DFT results

A Zr atom (bonded to 4 N, and to O of the surface) of intact adsorbed Zr(NMe2)4 on clean MgO(100) surface (coverage 0.71 per nm²) was studied in r2SCAN ΔSCF on r2SCAN+rVV10 geometries (remark: not checked against measurements; less sure for a transition metal in a compound), where its ΔBE(Zr 3d5/2) relative to Zr bonded to 4 N in gas-phase Zr(NMe2)4 equals -0.12 eV, its initial-state part of the Zr 3d5/2 shift (relative to Zr bonded to 4 N in gaseous Zr(NMe2)4) equals 0.73 eV and its final-state (screening) part of the Zr 3d5/2 shift (relative to Zr bonded to 4 N in gaseous Zr(NMe2)4) equals -0.85 eV.
Within HISS, an O-vacancy–H complex near the interface of SiO₂ on the basal polar faces of 4H-SiC (3.1 Å into the amorphous SiO2 from interface 1, the Si face, (0001), of 4H-SiC against SiO2) (remark: one site in one model; its rebonding leaves an atom further out short of a bond; not checked against measurements) is found to have an E_bind(H) (isolated-atom reference, exothermic positive, EF = E_CBM of 4H-SiC) of 1.96 eV.